DFT results

## Al8C2S5O3 in #1
DFT-r2SCAN results
formation enthalpy: -1.48 eV/atom

## ScAsTe in P4/nmm
DFT-r2SCAN results
cell length a: 3.907 angstrom
lattice parameter c: 8.791 angstrom